Relaxed structures from a DFT study of interstitial O near the interface of HfO2/SiO2 on Si0.5Ge0.5(001) strained to Si

They can include metastable forms and reference structures, such as a clean host or a free molecule. Learned potentials proposed many of the starting structures, and made any amorphous part.

A periodic cell (Ge40H4Hf33O131Si82, charge -1, net moment 1 μB), relaxed in r2SCAN:
290
Lattice="10.8885 0 0 0 10.8885 0 1.0953 -0.3708 38.3968" pbc="T T T"
O 8.3 8.109 0.031
Si 9.448 9.258 0.139
Si 4.021 3.846 0.162
Si 1.957 7.038 0.245
Si 4.023 9.42 0.225
Si 1.585 1.726 0.269
Si 7.201 6.955 0.345
Si 7.472 1.793 0.429
Si 9.105 3.601 0.433
Si 0.19 8.094 1.436
Si 2.82 0.076 1.491
Si 5.632 2.736 1.538
Ge 5.59 8.212 1.529
Si 8.463 0.028 1.569
Si 3.014 5.473 1.577
Ge 0.063 2.785 1.671
Si 8.297 5.398 1.675
Si 4.241 1.367 2.907
Si 9.749 6.776 2.934
Ge 1.527 9.502 2.882
Ge 7.003 9.587 2.944
Ge 1.54 4.181 2.981
Ge 4.307 6.825 3.027
Ge 9.741 1.304 3.102
Ge 6.915 4.077 3.058
Si 5.571 0.012 4.343
Si 2.906 2.729 4.305
Si 8.373 8.155 4.295
Si 8.344 2.721 4.407
Si 0.158 5.48 4.407
Si 2.91 8.209 4.351
Ge 0.244 10.825 4.448
Ge 5.623 5.47 4.495
Ge 6.969 1.349 5.754
Ge 1.605 1.391 5.8
Ge 4.179 4.077 5.8
Si 9.705 4.083 5.78
Ge 1.56 6.837 5.758
Ge 7.055 6.861 5.824
Si 4.258 9.538 5.77
Ge 9.662 9.491 5.788
Si 2.94 0.001 7.193
Si 8.338 0.013 7.169
Ge 5.61 2.726 7.183
Si 11.045 2.718 7.169
Si 8.385 5.435 7.194
Si 2.89 5.491 7.194
Si 5.602 8.187 7.185
Ge 11.065 8.158 7.212
Ge 4.259 1.367 8.623
Si 9.694 1.352 8.556
Ge 1.534 4.097 8.553
Ge 6.988 4.103 8.604
Si 4.264 6.81 8.583
Ge 9.689 6.798 8.637
Ge 1.56 9.545 8.615
Ge 7.001 9.537 8.578
Ge 5.653 0.01 10.04
Si 10.995 -0.019 9.969
Si 8.35 2.688 9.96
Si 2.934 2.803 9.967
Ge 11.08 5.436 10.042
Si 5.586 5.452 9.995
Si 2.94 8.159 9.995
Si 8.341 8.189 10.014
Ge 1.559 1.362 11.228
Si 4.279 4.105 11.427
Ge 9.608 4.092 11.389
Ge 1.586 6.83 11.443
Ge 6.974 6.802 11.388
Ge 4.272 9.517 11.442
Si 9.676 9.516 11.429
Ge 7.025 1.392 11.472
Si 2.878 0.074 12.701
Ge 11.058 2.673 12.661
Si 5.661 2.794 12.84
Si 8.268 5.434 12.836
Si 2.973 5.481 12.844
Si 11.059 8.19 12.808
Si 8.303 -0.082 12.885
Ge 5.657 8.149 12.913
Si 4.31 1.336 14.095
Ge 9.786 1.254 14.126
Ge 1.554 4.027 14.059
Si 9.696 6.794 14.143
Ge 1.475 9.688 14.112
Ge 7.084 3.994 14.336
Ge 4.205 6.863 14.402
Ge 7.025 9.498 14.481
Si 2.735 2.467 15.377
Si 10.93 5.245 15.375
Si 3.211 8.821 15.511
Si 5.041 10.445 15.484
Si 5.913 5.683 15.617
Si 8.276 7.802 15.761
O 1.9 1.164 15.904
Si 11.255 0.598 15.976
Si 9.341 2.631 15.99
O 9.862 4.188 16.078
O 7.072 6.749 16.082
H 0.821 5.961 16.415
O 3.079 3.316 16.733
O 10.484 1.783 16.846
H 5.284 0.045 16.874
O 7.979 2.416 16.862
O 2.546 8.654 17.039
O 11.248 10.222 17.009
O 5.225 5.293 17.053
O 8.973 8.062 17.249
Si 1.351 9.331 17.916
Si 2.582 3.387 18.268
Si 7.812 2.745 18.425
O 1.064 3.983 18.401
O 10.042 5.909 18.351
Si 5.282 4.66 18.515
Si 9.829 7.502 18.517
O 6.391 3.492 18.578
O 11.285 8.207 18.598
O 2.687 1.907 18.904
O 9.197 3.491 18.896
O 3.767 4.268 18.976
Si 10.504 4.486 18.978
O 2.042 10.223 19.089
O 7.55 1.414 19.28
O 5.875 5.667 19.656
Si 2.103 0.758 19.857
O 9.035 7.761 19.954
O 0.591 1.252 20.226
O 6.694 10.044 20.323
Si 7.571 0.511 20.593
O 10.754 4.729 20.558
O 9.156 0.207 20.838
Si 6.381 5.202 21.128
O 2.971 0.612 21.215
Si 10.424 1.014 21.393
O 7.833 4.551 21.397
Si 9.217 7.987 21.55
Hf 6.016 8.781 21.642
O 5.296 4.152 21.769
O 6.386 6.655 21.875
O 7.089 1.204 21.968
O 3.267 5.757 22.006
O 10.379 8.946 21.953
Hf 9.726 4.456 22.14
O 10.052 2.403 22.234
O 4.162 8.231 22.241
O 9.339 6.572 22.404
O 7.873 8.557 22.386
O 2.856 3.148 22.515
Si 3.903 4.363 22.527
O 1.564 7.69 22.5
O 11.1 0.281 22.677
Si 3.028 7.18 22.714
O 5.421 10.264 22.909
Hf 3.159 1.034 23.121
O 11.298 4.803 23.478
Hf 0.713 9.233 23.468
O 2.609 9.954 23.629
Hf 7.602 6.624 23.661
Hf 6.596 0.847 23.853
O 4.918 1.952 23.911
O 1.609 1.814 24.085
O 3.86 4.596 24.188
O 6.485 4.998 24.158
Hf 10.454 1.541 24.283
O 8.425 1.981 24.335
O 8.872 4.863 24.286
O 3.362 7.199 24.39
O 5.9 7.607 24.388
Hf 1.861 3.828 24.502
Hf 4.463 9.186 24.454
O 11.478 7.827 25.005
Hf 10.447 6.029 25.058
O 8.749 7.45 25.117
O 10.646 10.602 25.066
O 6.241 10.145 25.221
Hf 7.522 3.602 25.344
Hf 5.058 5.918 25.318
O 3.738 0.334 25.398
O 11.011 3.072 25.593
O 1.396 5.478 25.796
O 6.598 1.668 25.874
Hf 4.559 2.196 26.047
O 2.734 3.009 26.233
O 5.607 4.007 26.273
Hf 2.175 7.314 26.342
O 3.734 8.769 26.364
O 6.719 6.268 26.659
O 3.777 6.018 26.843
O 9.805 5.989 26.936
O 8.622 9.764 26.854
Hf 6.839 -0.246 27.081
Hf 8.317 7.58 27.108
Hf 10.541 10.415 27.118
O 1.473 0.77 27.179
O 8.016 3.752 27.238
O 1.3 9.117 27.202
Hf 3.041 10.471 27.234
O 9.942 1.446 27.366
Hf 0.957 2.71 27.483
O 4.71 0.892 27.686
O 6.509 8.816 27.884
Hf 6.528 4.909 28.222
O 9.993 7.94 28.348
O 1.962 6.899 28.403
O 7.285 1.129 28.52
O 10.409 3.908 28.53
O 2.256 3.788 28.648
Hf 8.896 2.491 28.706
O 4.919 3.669 28.794
Hf 3.398 5.466 28.823
O 8.042 6.165 28.879
Hf 9.974 5.849 29.076
O 5.243 6.385 29.178
O 2.789 9.716 29.2
O 10.636 10.328 29.204
Hf 0.851 8.506 29.308
Hf 5.615 1.876 29.531
O 0.942 1.861 29.675
O 7.315 3.462 29.732
Hf 5.782 8.324 29.713
O 5.43 10.482 29.991
O 3.745 1.502 30.222
O 11.084 6.93 30.442
Hf 2.374 2.964 30.525
O 9.296 1.875 30.601
O 2.923 5.107 30.709
O 7.399 8.196 30.69
Hf 3.627 10.359 30.849
Hf 10.916 0.484 30.912
O 9.552 4.661 31.059
O 4.42 8.464 31.212
O 0.93 9.354 31.217
O 5.863 2.502 31.565
Hf 7.944 3.237 31.722
O 1.962 0.848 31.925
O 1.069 3.68 31.973
Si 10.589 4.494 32.277
Si 7.725 8.394 32.26
O 3.513 3.371 32.397
O 7.088 4.922 32.396
O 9.184 7.831 32.526
Hf 11.177 7.86 32.471
O 9.894 0.086 32.601
O 2.405 7.205 32.583
O 7.476 9.942 32.63
Si 4.845 2.594 32.841
Hf 2.524 5.176 32.785
O 7.815 1.694 32.945
O 11.246 5.803 32.946
O 3.227 9.829 33.022
O 6.513 7.582 33.076
Si 8.419 0.236 33.243
O 4.276 1.107 33.203
Si 2.762 0.466 33.314
O 4.737 5.935 33.261
Hf 4.068 7.942 33.282
O 9.768 3.57 33.37
Si 6.387 5.929 33.413
O 5.45 3.314 34.172
O 11.203 8.716 34.258
O 1.933 0.766 34.628
O 2.453 5.189 34.743
O 7.196 5.83 34.825
O 8.268 0.055 34.864
Si 9.989 3.421 35.036
O 3.428 7.604 35.136
O 11.514 2.867 35.374
O 3.491 2.533 35.637
O 8.787 2.502 35.562
O 9.655 4.907 35.561
O 9.268 7.458 35.559
Si 5.119 2.791 35.702
Si 10.765 8.131 35.692
O 6.197 1.555 35.826
Si 1.963 1.943 35.757
Si 8.502 6.046 35.784
Si 2.453 6.441 35.766
Si 7.81 1.232 35.874
O 11.832 6.967 36.04
O 5.453 3.788 36.947
O 10.827 9.207 36.936
O 1.875 1.241 37.21
O 2.874 5.87 37.226
O 7.898 5.946 37.284
O 8.146 0.771 37.371
H 5.72 9.596 37.375
H 10.666 3.638 37.489
O 3.999 7.928 38.197
O 3.931 2.361 38.38

A periodic cell (Ge40H4Hf33O131Si82, charge -2), relaxed in r2SCAN:
290
Lattice="10.8885 0 0 0 10.8885 0 1.0953 -0.3708 38.3968" pbc="T T T"
O 2.832 2.779 -0.002
O 8.3 8.156 0.032
Si 9.458 9.296 0.123
Si 4.028 3.884 0.158
Si 1.969 7.078 0.237
Si 4.031 9.463 0.239
Si 1.588 1.764 0.282
Si 7.206 6.995 0.343
Si 7.481 1.831 0.429
Si 9.116 3.643 0.44
Si 0.201 8.14 1.432
Si 2.829 0.122 1.506
Si 5.641 2.78 1.54
Ge 5.601 8.254 1.542
Si 8.48 0.071 1.573
Si 3.027 5.519 1.579
Ge 0.07 2.828 1.689
Si 8.307 5.444 1.678
Si 4.251 1.418 2.919
Si 9.758 6.83 2.939
Ge 1.533 9.549 2.893
Ge 1.552 4.234 2.992
Ge 4.313 6.871 3.044
Ge 7.016 9.637 2.954
Ge 9.744 1.353 3.125
Ge 6.921 4.127 3.063
Si 2.92 2.785 4.322
Si 8.389 8.21 4.311
Si 5.585 0.069 4.357
Si 8.346 2.782 4.426
Si 0.169 5.541 4.418
Si 2.918 8.264 4.369
Ge 0.259 -0.012 4.469
Ge 5.639 5.52 4.514
Ge 6.972 1.409 5.781
Ge 1.617 1.453 5.824
Ge 4.197 4.126 5.824
Si 9.707 4.157 5.795
Ge 1.566 6.896 5.782
Ge 7.071 6.919 5.843
Ge 9.678 9.543 5.814
Si 4.269 9.6 5.788
Si 2.961 0.07 7.225
Si 8.357 0.078 7.186
Ge 5.62 2.782 7.233
Si 11.044 2.791 7.178
Si 2.905 5.549 7.208
Si 8.402 5.512 7.237
Si 5.622 8.253 7.201
Ge 11.079 8.215 7.256
Si 9.699 1.433 8.575
Ge 1.539 4.159 8.561
Ge 7.011 4.168 8.644
Si 4.282 6.872 8.589
Ge 1.574 9.623 8.649
Ge 7.03 9.6 8.597
Ge 4.271 1.421 8.691
Ge 9.703 6.875 8.709
Si 11.009 0.086 9.992
Si 8.366 2.75 10.013
Si 2.907 2.869 10.003
Si 5.599 5.529 10.013
Si 2.97 8.227 10.003
Ge 5.715 0.07 10.085
Ge 11.1 5.476 10.083
Si 8.365 8.305 10.088
Ge 1.528 1.453 11.318
Si 4.256 4.184 11.421
Ge 1.607 6.907 11.446
Ge 6.996 6.871 11.411
Ge 9.648 4.124 11.454
Ge 4.332 9.554 11.455
Si 9.677 9.718 11.502
Ge 7.042 1.473 11.558
Si 2.954 0.145 12.667
Si 11.072 8.311 12.744
Ge 11.036 2.717 12.84
Si 5.608 2.885 12.836
Si 8.276 5.482 12.832
Si 2.997 5.565 12.865
Ge 5.702 8.198 12.974
Si 8.372 0.13 13.091
Si 9.71 6.945 14.04
Ge 1.696 9.596 14.031
Si 4.299 1.389 14.128
Ge 1.601 4.128 14.118
Ge 7.16 3.927 14.28
Ge 4.312 6.816 14.466
Ge 7.075 9.565 14.546
Ge 9.814 1.439 14.554
Si 10.948 5.462 15.279
Si 2.72 2.515 15.435
Si 0.652 0.158 15.543
Si 3.351 8.771 15.532
Si 5.074 10.496 15.511
Si 6.045 5.583 15.585
O 9.629 4.56 15.713
Si 8.326 7.808 15.774
O 1.735 1.315 15.961
O 7.117 6.751 16.009
Si 9.478 3.052 16.321
H 0.781 6.123 16.395
O 3.219 3.278 16.777
H 5.265 0.101 16.907
O 11.27 10.196 16.928
O 2.584 8.659 17.01
O 8.059 2.766 17.075
O 5.515 5.08 17.051
O 9.037 7.926 17.264
O 10.554 3.085 17.535
Si 1.351 9.287 17.874
Si 2.763 3.403 18.335
O 10.09 5.698 18.277
Si 9.927 7.285 18.485
O 11.34 8.1 18.517
O 1.432 4.21 18.619
Si 5.457 4.603 18.563
Si 7.862 2.724 18.682
Si 10.644 4.216 18.832
O 2.793 1.884 18.916
O 6.407 3.365 18.94
O 3.961 4.256 19.02
O 2.001 10.208 19.046
O 7.598 1.211 19.174
O 9.086 3.461 19.476
O 6.033 5.712 19.624
Si 2.13 0.742 19.819
O 9.196 7.538 19.96
O 0.621 1.265 20.178
O 6.747 9.905 20.298
Si 7.615 0.379 20.541
O 10.9 4.667 20.46
O 9.21 0.129 20.794
Si 6.31 5.215 21.143
O 2.973 0.54 21.188
Si 10.456 0.97 21.34
Si 9.312 7.844 21.543
Hf 5.992 8.695 21.629
O 5.253 4.098 21.695
O 7.777 4.793 21.675
O 7.122 1.103 21.904
Hf 9.791 4.378 21.923
O 6.106 6.609 21.942
O 3.236 5.722 21.984
O 10.332 8.946 21.97
O 10.039 2.333 22.195
O 4.096 8.24 22.214
O 7.873 8.295 22.263
O 2.832 3.1 22.474
Si 3.873 4.32 22.484
O 9.54 6.493 22.488
O 1.526 7.648 22.485
O 11.17 0.262 22.622
Si 2.999 7.15 22.685
O 5.464 10.184 22.883
Hf 3.132 0.986 23.09
O 11.251 4.657 23.41
Hf 0.708 9.216 23.449
Hf 7.598 6.433 23.514
O 2.612 9.914 23.626
Hf 6.592 0.803 23.803
O 4.906 1.89 23.856
O 1.613 1.777 24.082
Hf 10.447 1.532 24.223
O 3.847 4.541 24.151
O 6.436 4.894 24.167
O 8.409 1.912 24.306
O 8.842 4.776 24.314
O 3.339 7.156 24.36
O 5.893 7.537 24.359
Hf 4.474 9.117 24.426
Hf 1.847 3.791 24.467
Hf 10.412 5.996 24.918
O 8.669 7.354 25.015
O 11.436 7.822 24.979
O 10.63 10.597 25.026
O 6.232 10.11 25.191
Hf 7.519 3.547 25.328
Hf 5.046 5.882 25.296
O 3.731 0.305 25.387
O 10.999 3.011 25.58
O 1.361 5.458 25.691
O 6.574 1.625 25.839
Hf 4.54 2.167 26.004
O 2.717 2.984 26.219
O 5.589 3.966 26.304
Hf 2.135 7.278 26.295
O 3.71 8.726 26.329
O 6.676 6.248 26.657
O 3.734 5.977 26.81
O 9.803 5.984 26.846
O 8.616 9.714 26.79
Hf 8.311 7.52 27.003
Hf 6.854 10.623 27.035
Hf 10.53 10.379 27.076
O 1.461 0.734 27.168
O 7.996 3.721 27.233
O 1.294 9.095 27.171
Hf 3.039 10.441 27.196
O 9.924 1.403 27.367
Hf 0.948 2.673 27.453
O 4.678 0.902 27.674
O 6.472 8.829 27.86
Hf 6.507 4.882 28.206
O 9.992 7.922 28.281
O 1.905 6.849 28.359
O 7.264 1.107 28.497
O 10.397 3.887 28.493
O 2.236 3.771 28.63
Hf 8.881 2.471 28.683
O 4.891 3.676 28.836
Hf 3.382 5.449 28.794
O 8.053 6.131 28.832
Hf 9.984 5.845 28.992
O 5.221 6.388 29.156
O 2.792 9.672 29.168
O 10.624 10.302 29.18
Hf 0.838 8.489 29.267
Hf 5.593 1.849 29.512
O 0.934 1.842 29.672
O 7.298 3.433 29.722
Hf 5.768 8.324 29.682
O 5.402 10.48 29.991
O 3.723 1.484 30.223
O 11.049 6.931 30.412
Hf 2.366 2.96 30.504
O 9.282 1.847 30.584
O 2.885 5.115 30.69
O 7.385 8.201 30.669
Hf 3.589 10.339 30.828
Hf 10.902 0.466 30.885
O 9.546 4.625 31.046
O 4.412 8.456 31.203
O 0.949 9.342 31.187
O 5.861 2.474 31.562
Hf 7.937 3.223 31.696
O 1.947 0.834 31.929
O 1.07 3.664 31.972
Si 7.719 8.395 32.237
Si 10.587 4.479 32.26
O 3.521 3.381 32.373
O 7.088 4.909 32.394
Hf 11.172 7.852 32.433
O 9.179 7.835 32.506
O 9.893 0.067 32.591
O 2.402 7.201 32.571
O 7.471 9.939 32.631
Si 4.841 2.591 32.831
Hf 2.518 5.172 32.765
O 7.828 1.694 32.946
O 11.244 5.798 32.916
O 3.228 9.827 33.021
O 6.515 7.576 33.059
Si 8.423 0.232 33.237
O 4.259 1.119 33.225
Si 2.754 0.463 33.313
O 4.74 5.932 33.257
Hf 4.069 7.939 33.257
O 9.781 3.572 33.377
Si 6.39 5.925 33.402
O 5.446 3.316 34.165
O 11.206 8.705 34.232
O 1.935 0.766 34.638
O 2.448 5.201 34.734
O 7.2 5.837 34.82
O 8.274 0.062 34.865
Si 9.997 3.432 35.035
O 3.432 7.617 35.123
O 11.52 2.875 35.386
O 3.495 2.54 35.648
O 8.798 2.511 35.568
O 9.656 4.915 35.569
O 9.273 7.468 35.554
Si 5.122 2.8 35.695
Si 10.772 8.14 35.673
O 6.206 1.57 35.83
Si 1.968 1.948 35.76
Si 8.505 6.058 35.779
Si 2.458 6.456 35.752
Si 7.82 1.243 35.872
O 11.837 6.981 36.041
O 5.457 3.804 36.94
O 10.832 9.225 36.915
O 1.881 1.26 37.224
O 2.89 5.906 37.221
O 7.903 5.979 37.285
O 8.155 0.795 37.377
H 5.729 9.645 37.392
H 10.689 3.68 37.501
O 4.009 7.973 38.2

A periodic cell (Ge40H4Hf33O131Si82, charge -1, net moment 1 μB), relaxed in r2SCAN:
290
Lattice="10.8885 0 0 0 10.8885 0 1.0953 -0.3708 38.3968" pbc="T T T"
O 2.849 2.78 0.014
O 8.315 8.159 0.05
Si 9.474 9.297 0.13
Si 4.044 3.886 0.16
Si 1.985 7.08 0.241
Si 4.048 9.467 0.235
Si 1.604 1.764 0.283
Si 7.222 6.995 0.346
Si 7.498 1.834 0.431
Si 9.132 3.648 0.441
Si 0.217 8.14 1.436
Si 2.848 0.123 1.505
Si 5.659 2.783 1.544
Ge 5.616 8.257 1.539
Si 8.498 0.075 1.575
Si 3.044 5.521 1.582
Ge 0.086 2.831 1.687
Si 8.323 5.446 1.683
Si 4.267 1.42 2.919
Si 9.774 6.832 2.94
Ge 1.55 9.551 2.891
Ge 1.566 4.236 2.989
Ge 4.329 6.877 3.041
Ge 7.031 9.64 2.95
Ge 9.762 1.357 3.123
Ge 6.938 4.13 3.066
Si 2.933 2.788 4.318
Si 8.403 8.214 4.307
Si 5.601 0.07 4.354
Si 8.367 2.784 4.426
Si 0.184 5.54 4.416
Si 2.936 8.267 4.366
Ge 0.276 -0.008 4.463
Ge 5.652 5.527 4.508
Ge 6.991 1.41 5.774
Ge 1.632 1.455 5.819
Ge 4.207 4.136 5.816
Si 9.727 4.157 5.797
Ge 1.582 6.896 5.773
Ge 7.083 6.923 5.838
Ge 9.693 9.549 5.806
Si 4.285 9.602 5.786
Si 2.975 0.072 7.217
Si 8.375 0.082 7.181
Ge 5.637 2.79 7.21
Si 11.066 2.79 7.18
Si 8.414 5.514 7.226
Si 2.916 5.554 7.205
Ge 0.206 8.218 7.238
Si 5.635 8.254 7.2
Si 9.713 1.435 8.574
Ge 1.557 4.165 8.567
Ge 7.018 4.173 8.63
Si 4.29 6.878 8.588
Ge 1.586 9.62 8.634
Ge 7.044 9.606 8.59
Ge 4.291 1.435 8.663
Ge 9.718 6.878 8.687
Si 11.024 0.076 9.979
Si 8.373 2.763 10
Si 2.94 2.869 9.995
Si 5.606 5.525 10.008
Si 2.978 8.235 10
Ge 5.722 0.085 10.062
Ge 11.105 5.486 10.074
Si 8.383 8.301 10.067
Ge 1.562 1.443 11.28
Ge 9.66 4.123 11.446
Si 4.278 4.188 11.436
Ge 1.616 6.905 11.437
Ge 6.992 6.887 11.389
Ge 4.341 9.582 11.434
Ge 7.069 1.463 11.538
Si 9.698 9.693 11.484
Si 2.969 0.16 12.669
Ge 11.081 2.711 12.78
Si 5.604 2.82 12.844
Si 8.316 5.537 12.813
Si 11.087 8.299 12.754
Si 2.981 5.557 12.864
Ge 5.716 8.24 12.942
Si 8.38 0.098 13.046
Ge 1.703 9.609 14.021
Ge 1.572 4.13 14.114
Si 9.706 6.969 14.079
Si 4.276 1.401 14.181
Ge 6.953 4.177 14.23
Ge 9.858 1.398 14.427
Ge 4.27 6.903 14.392
Ge 7.065 9.595 14.534
Si 10.856 5.388 15.282
Si 0.661 0.163 15.527
Si 2.689 2.557 15.473
Si 3.332 8.813 15.55
Si 5.078 10.512 15.543
O 9.522 4.447 15.628
Si 5.914 5.765 15.672
Si 8.309 7.871 15.779
O 1.722 1.328 15.958
O 7.095 6.821 16.04
Si 9.459 2.916 16.226
H 0.681 5.98 16.433
O 8.034 2.393 16.811
O 3.126 3.343 16.816
H 5.298 0.104 16.936
O 11.246 10.21 16.9
O 2.557 8.681 17.012
O 5.255 5.391 17.101
O 9.021 8.017 17.251
O 10.507 3.025 17.454
Si 1.324 9.323 17.88
O 10.04 5.769 18.245
O 6.11 3.2 18.276
Si 7.639 2.674 18.375
Si 2.617 3.485 18.372
Si 5.317 4.569 18.485
Si 9.883 7.345 18.482
O 11.307 8.145 18.521
O 1.268 4.281 18.588
Si 10.432 4.207 18.725
O 2.677 1.966 18.952
O 8.731 3.661 19.004
O 1.977 10.267 19.023
O 3.835 4.33 19.056
O 7.448 1.298 19.199
O 6.166 5.395 19.596
Si 2.072 0.782 19.844
O 9.125 7.608 19.934
O 11.444 1.25 20.222
O 6.697 9.954 20.326
O 10.587 4.368 20.388
Si 7.536 0.455 20.554
O 9.131 0.199 20.797
O 2.932 0.565 21.199
Si 6.396 5.109 21.161
Si 10.4 0.974 21.394
Si 9.291 7.894 21.52
O 5.278 4.068 21.742
O 7.816 4.613 21.73
Hf 6.022 8.708 21.661
O 6.269 6.593 21.819
O 7.057 1.161 21.928
O 10.396 8.929 21.896
O 3.28 5.71 21.999
Hf 9.809 4.384 22.079
O 4.139 8.206 22.223
O 10.031 2.332 22.279
O 7.905 8.397 22.318
O 9.486 6.512 22.417
O 2.845 3.1 22.51
Si 3.898 4.309 22.519
O 1.556 7.63 22.49
O 11.093 0.232 22.666
Si 3.027 7.134 22.702
O 5.431 10.211 22.9
Hf 3.15 0.982 23.108
O 11.335 4.746 23.442
Hf 0.713 9.189 23.444
Hf 7.629 6.468 23.539
O 2.608 9.904 23.622
Hf 6.589 0.806 23.83
O 4.912 1.906 23.893
O 1.613 1.76 24.085
O 3.869 4.542 24.181
O 6.479 4.92 24.175
Hf 10.453 1.492 24.284
O 8.418 1.894 24.341
O 8.894 4.775 24.31
O 5.916 7.538 24.313
O 3.364 7.153 24.377
Hf 4.474 9.125 24.438
Hf 1.87 3.776 24.499
Hf 10.445 5.983 25.007
O 11.467 7.792 24.987
O 8.704 7.346 25.05
O 10.657 10.549 25.059
O 6.24 10.098 25.206
Hf 7.536 3.543 25.337
Hf 5.073 5.887 25.306
O 3.738 0.296 25.389
O 11.017 3.025 25.589
O 1.391 5.439 25.77
O 6.585 1.621 25.864
Hf 4.559 2.163 26.031
O 2.733 2.97 26.24
O 5.612 3.967 26.294
Hf 2.168 7.271 26.322
O 3.736 8.724 26.345
O 6.694 6.252 26.666
O 3.773 5.978 26.829
O 8.624 9.711 26.814
O 9.812 5.97 26.903
Hf 8.321 7.527 27.046
Hf 10.541 10.366 27.106
Hf 6.855 10.61 27.056
O 1.471 0.73 27.181
O 8.016 3.718 27.236
O 1.308 9.082 27.188
Hf 3.047 10.435 27.21
O 9.937 1.4 27.36
Hf 0.961 2.672 27.477
O 4.697 0.876 27.683
O 6.498 8.805 27.877
Hf 6.523 4.877 28.213
O 10.004 7.919 28.312
O 1.948 6.857 28.387
O 7.281 1.096 28.51
O 10.408 3.878 28.517
O 2.252 3.765 28.648
Hf 8.895 2.458 28.692
O 4.914 3.653 28.82
Hf 3.402 5.441 28.812
O 8.054 6.133 28.855
Hf 9.984 5.832 29.039
O 5.243 6.368 29.175
O 2.801 9.675 29.182
O 10.64 10.299 29.202
Hf 0.857 8.48 29.289
Hf 5.612 1.84 29.525
O 0.949 1.836 29.681
O 7.317 3.43 29.727
Hf 5.789 8.307 29.702
O 5.423 10.466 29.998
O 3.744 1.477 30.233
O 11.073 6.92 30.433
Hf 2.382 2.949 30.522
O 9.298 1.846 30.595
O 2.916 5.099 30.707
O 7.406 8.194 30.687
Hf 3.611 10.332 30.838
Hf 10.92 0.462 30.904
O 9.561 4.631 31.059
O 4.427 8.445 31.212
O 0.962 9.336 31.205
O 5.875 2.475 31.569
Hf 7.951 3.218 31.707
O 1.966 0.832 31.939
O 1.082 3.663 31.981
Si 10.601 4.478 32.273
Si 7.736 8.389 32.255
O 3.53 3.367 32.395
O 7.104 4.904 32.404
O 9.196 7.829 32.526
Hf 11.189 7.847 32.452
O 9.908 0.068 32.606
O 2.418 7.193 32.584
O 7.487 9.934 32.646
Si 4.857 2.584 32.841
Hf 2.535 5.165 32.779
O 11.259 5.792 32.936
O 7.838 1.69 32.957
O 3.245 9.821 33.029
O 6.528 7.571 33.072
Si 8.435 0.229 33.249
O 4.283 1.109 33.235
Si 2.775 0.457 33.322
O 4.754 5.925 33.269
Hf 4.086 7.933 33.268
O 9.792 3.567 33.385
Si 6.404 5.919 33.413
O 5.465 3.311 34.173
O 11.226 8.705 34.247
O 1.955 0.763 34.646
O 2.462 5.195 34.749
O 7.217 5.832 34.83
O 8.287 0.06 34.877
Si 10.01 3.428 35.042
O 3.448 7.612 35.136
O 11.533 2.87 35.395
O 8.81 2.51 35.581
O 9.674 4.912 35.577
O 9.29 7.466 35.569
O 3.511 2.54 35.66
Si 5.138 2.799 35.702
Si 10.789 8.138 35.684
O 6.219 1.568 35.846
Si 1.984 1.947 35.764
Si 8.523 6.054 35.784
Si 2.473 6.453 35.761
Si 7.832 1.242 35.88
O 11.855 6.981 36.061
O 5.472 3.805 36.947
O 10.847 9.226 36.926
O 1.896 1.26 37.231
O 2.906 5.902 37.233
O 7.921 5.975 37.293
O 8.168 0.792 37.387
H 5.748 9.647 37.39
H 10.709 3.692 37.506
O 4.024 7.977 38.208
